Crystal	Symmetry	Functional	Theoretical minimum direct band gap [eV]
CaGaGeH	P3m1	hybrid DFT (HSE06)	1.81